| Formula | Space group | Case | Functional | Density of states within about 0.2 eV of the Fermi level [states/eV per atom] | Spin polarisation near the Fermi level [%] | Largest spin moment on one atom [μB] |
|---|---|---|---|---|---|---|
| Fe2PtNi | No. 65 | under biaxial strain of -3% in the (010) plane, other dimensions fixed | DFT (PBE) | 0.632 | -24.20 | 2.630 |